r2SCAN+rVV10 predicts that antipolar orthorhombic (Pbca) Hf0.5Zr0.5O2 with Sc on 12.5% of the cation sites and compensating vacancies on 3.12% of the O sites (clamped to the polar phase's (001) plane at -2% biaxial strain, in its own lowest orientation, one quasi-random Hf14Zr14Sc4O62 cell) has an effective coordination number of Sc of 6.4, a mean bond length of Sc of 2.134 Å, an effective coordination number of Hf of 6.7, a mean bond length of Hf of 2.122 Å, an effective coordination number of Zr of 6.5 and a mean bond length of Zr of 2.135 Å.